First-principles data

We ran PBEsol+DMFT on Ba2CuO3 (Immm) (+1% uniaxial strain along [001]) and found that its largest lasting moment of a d shell in the paramagnet is 0.053 μB, its largest instantaneous moment of a d shell is 0.689 μB and its mass enhancement of the quasiparticles is 1.202.

We ran PBEsol+DMFT on GeIrSiTi (Cmmm, No. 65) and found that its largest lasting moment of a d shell in the paramagnet is 0.165 μB, its largest instantaneous moment of a d shell is 1.643 μB and its mass enhancement of the quasiparticles is 1.094.

When AuPt$_{2}$Ti$_{3}$ (P4/mmm, No. 123) (with the lattice vectors of Sc$_{3}$Pt$_{2}$Au) is calculated with PBEsol+DMFT, the largest lasting moment of a d shell in the paramagnet is 0.643 μB, the largest instantaneous moment of a d shell is 1.740 μB and the mass enhancement of the quasiparticles is 1.473.

We ran PBEsol+DMFT on AlPd$_{2}$Ta (P4/mmm, No. 123) ((001) biaxial strain, ε = -1%) and found that its largest lasting moment of a d shell in the paramagnet is 0.017 μB, its largest instantaneous moment of a d shell is 0.745 μB and its mass enhancement of the quasiparticles is 1.011.

When NbS$_{2}$Se$_{2}$W (R3m, No. 160) is calculated with PBEsol+DMFT, the largest lasting moment of a d shell in the paramagnet is 0.211 μB, the largest instantaneous moment of a d shell is 1.700 μB and the mass enhancement of the quasiparticles is 1.136.

When Co$_{2}$NZn$_{2}$ (P4/mmm, No. 123) is calculated with PBEsol+DMFT, the largest lasting moment of a d shell in the paramagnet is 0.394 μB, the largest instantaneous moment of a d shell is 1.441 μB and the mass enhancement of the quasiparticles is 1.799.

When CuLi$_{5}$O$_{4}$ (C2/m, No. 12) ((100) biaxial strain, ε = -1%) is calculated with PBEsol+DMFT, the largest lasting moment of a d shell in the paramagnet is 0.028 μB and the largest instantaneous moment of a d shell is 0.817 μB.

When rhodium monoboride (Immm, No. 71) is calculated with PBEsol+DMFT, the largest lasting moment of a d shell in the paramagnet is 0.051 μB, the largest instantaneous moment of a d shell is 1.278 μB and the mass enhancement of the quasiparticles is 1.081.

We ran PBEsol+DMFT on Bi3FeO (Pm-3m) (remark: not the ground state) and found that its largest lasting moment of a d shell in the paramagnet is 2.802 μB and its largest instantaneous moment of a d shell is 2.887 μB.

When Cl$_{4}$GaMoO (C2, No. 5) is calculated with PBEsol+DMFT, the largest lasting moment of a d shell in the paramagnet is 0.899 μB and the largest instantaneous moment of a d shell is 1.718 μB.

When ruthenium diboride (Pmmn, No. 59) ((100) biaxial strain, ε = -1%) is calculated with PBEsol+DMFT, the largest lasting moment of a d shell in the paramagnet is 0.065 μB, the largest instantaneous moment of a d shell is 1.502 μB and the mass enhancement of the quasiparticles is 1.071.

We ran PBEsol+DMFT on GeNi$_{3}$ (P6$_{3}$/mmc, No. 194) and found that its largest lasting moment of a d shell in the paramagnet is 0.078 μB, its largest instantaneous moment of a d shell is 0.999 μB and its mass enhancement of the quasiparticles is 1.459.

When CoAlGe (P4/nmm) is calculated with PBEsol+DMFT, the largest lasting moment of a d shell in the paramagnet is 0.274 μB, the largest instantaneous moment of a d shell is 1.353 μB and the mass enhancement of the quasiparticles is 1.464.

When Mn2N (P63/mmc) (+3.6% biaxial strain in the (0001) plane) is calculated with PBEsol+DMFT, the largest lasting moment of a d shell in the paramagnet is 0.503 μB, the largest instantaneous moment of a d shell is 2.110 μB and the mass enhancement of the quasiparticles is 1.645.

When ruthenium aluminide (P4/mmm, No. 123) is calculated with PBEsol+DMFT, the largest lasting moment of a d shell in the paramagnet is 0.135 μB, the largest instantaneous moment of a d shell is 1.411 μB and the mass enhancement of the quasiparticles is 1.208.

We ran PBEsol+DMFT on AlCu$_{3}$S$_{4}$ (I$\bar{4}$2m, No. 121) and found that its largest lasting moment of a d shell in the paramagnet is 0.036 μB, its largest instantaneous moment of a d shell is 0.486 μB and its mass enhancement of the quasiparticles is 1.033.